Calculated properties

Q: What does DFT (r2SCAN) give for yttrium zirconium nitride (YZr2N3) [I4/mmm]?
A: The formation enthalpy is -1.93 eV/atom.

Q: What does DFT-LDA give for the Ta-Al compound TaAl [Cmmm]?
A: The volume is 15.9 A^3/atom.

Task: estimate the PET-OMat-S (machine-learned potential) result for the Zr-Ti-Ni compound ZrTiNi6 [Cmmm].
Answer: bulk modulus B 176 GPa

Q: What does r2SCAN+D3(BJ) give for aluminum tin iodide (Al2SnI6) [R3]?
A: The CBM effective mass is 2.38 m_e.